Q: What does PBE give for SnSe2 [Fd-3m]?
A: The computed electronic band gap is 0.18 eV.
Measurements on SnSe2 (P-3m1) find a band gap of 1.02 eV.

Q: What does PBE give for CaNi4Al8 [I4/mmm, tetragonal]?
A: The heat of formation is -0.53 eV per atom.